According to r2SCAN, La3Bi5O12 [#217] has a r2SCAN electronic dielectric constant of 4.70.
According to PBEsol, MgTi2O4 [#63] has a shear modulus G of 101 GPa and a Young's modulus of 260 GPa.
At the r2SCAN level, HfW2B3 [#62] shows a ρ_calc of 14.57 g/cm3, an energy relative to competing phases of 101 meV per atom, an E_coh of 7.38 eV/atom and a DOS at the Fermi level of 0.33 per eV per atom.
According to HSE06, La7SbO12 [R-3] has a calculated minimum direct band gap of 3.73 eV.
At the r2SCAN level, barium aluminum tantalate (Ba2AlTaO6) [#225] shows a net magnetization of 0.00 Bohr magnetons per atom.
At the HSE06 level, HoInS2 [#166] (remark: 4f levels left out) shows a calculated bandgap of 1.45 eV.
According to r2SCAN, Hf2Nb3CuSi3 [Pnma] has a ρ_calc of 8.77 g/cm3, an energy relative to competing phases of 39 meV per atom, an E_coh of 6.22 eV/atom and a DOS at the Fermi level of 0.45 per eV per atom.
According to HSEsol, Ba24CuSb7(BO3)8 [P-3m1] has a formation energy of -2.40 eV/atom.
At the r2SCAN+rVV10 level, Cd6ZnSb2Te4 [P21/c] shows a B_0 of 42 GPa.
According to r2SCAN, Pa3AsN4 [#166] has a shear modulus G of 91 GPa and a Young's modulus of 235 GPa.
According to r2SCAN, Rb2Ba6CuTa3Nb6O30 [#10] has an average volume per atom of 15.4 Å³/atom.
At the PBEsol level, Y17Zr20N40 [#160] shows a formation energy of -1.82 eV/atom.
According to r2SCAN+rVV10, Sb10F29 [#8] has a net magnetization of 0.00 Bohr magnetons per atom.
At the r2SCAN level, the neon interstitial (Ne_i) in Ti3B4 [#71] shows a binding energy of a single interstitial Ne atom of -7.09 eV, a lattice volume expansion due to a single neon interstitial of 12.1 Å^3 and a change in total cell magnetisation on addition of one neon atom of 0.00 μ_B.
At the the study of a defect (r2SCAN+rVV10, along one configuration coordinate) level, antimony substituting for tellurium (SbTe) in antifluorite lithium telluride shows a width of the acceptor-related luminescence band at room temperature of 0.38 eV and a Huang–Rhys parameter S of the defect center of 10.6.
At the r2SCAN level, a (1 1 2)-oriented Fe3Pd8 surface [#12] shows an E_surf of 1.75 J/m2.
At the r2SCAN+rVV10 level, a (10-12)-oriented W5N6 surface [#193] shows an electron work function of 4.08 eV.
At the RPA on RPBE's orbitals, for r2SCAN+rVV10's lowest face level, Cu3Ga [#194] shows a surface energy in the random phase approximation of 1.44 J/m2.
According to r2SCAN, Ba3Ta3O10 [#65] has a net magnetization of 0.00 Bohr magnetons per atom.
At the r2SCAN, against HSE06's band edges level, the hydrogen interstitial (H_i) in lithium indium oxide (LiInO2) [#166] shows an E_f(H_i⁺) at the VBM referenced to H2(g) of -2.20 eV.
According to r2SCAN, Mg3Mo2Al18 [#227] has a shear modulus G of 62 GPa and a Young's modulus of 155 GPa.
At the r2SCAN level, a (10-10)-oriented Zr2SiAs surface [#194] shows an E_surf of 1.16 J/m2.
At the r2SCAN level, a (1 1 0)-oriented Heusler Co2TiGe surface (remark: on (110), next to Co and Ti) shows a NH3 dissociated-state energy with the fragments next to each other (r2SCAN meta-GGA) of -2.08 eV.
At the r2SCAN level, CsZr3Se6 [C2/m] shows a shear modulus G of 14 GPa and a Young's modulus of 35 GPa.
At the the study of doping limits (r2SCAN, against HSE06's band edges) level, gallium arsenide (GaAs) [#136] shows a p-type pinning level E_pin − E_VBM of -0.72 eV and an n-type doping limit below the CBM of -0.31 eV.
Measurements on Pd3As (I-4) find a density of 10.91 g/cm³ (Fe3P type, X-ray density). At the B3LYP level, Pd3As [#82] shows a ρ_calc of 10.13 g/cm3 and an energy relative to competing phases of 10 meV per atom.
According to r2SCAN+rVV10, RhZnSb [#225] has an average volume per atom of 18.2 Å³/atom.
According to r2SCAN, TlHfF7 [#4] has a formation energy of -3.13 eV/atom.
According to r2SCAN+U, SnGe2O6 [#136] has an average volume per atom of 10.2 Å³/atom.
According to r2SCAN, AcBeGe [#194] has a ρ_calc of 7.46 g/cm3, an energy relative to competing phases of -31 meV per atom, an E_coh of 4.32 eV/atom and a DOS at the Fermi level of 0.41 per eV per atom.
At the r2SCAN level, NaCaMgZrCo3Si3 [#129] shows an area-averaged γ of the equilibrium crystal shape (ECS) of 0.52 J/m2, a fraction of the Wulff shape covered by the predominant {hkl} family of 77 %, a particle flatness (Wulff model) of 6.61, a Wulff shape elongation of 1, a sphericity (Wulff construction) of 0.55 and an E_form (5 nm NP) of -0.369 eV/atom.
At the r2SCAN+U+rVV10 level, W3Mo2O15 [#161] shows a ρ_calc of 6.37 g/cm3 and an energy relative to competing phases of 20 meV per atom.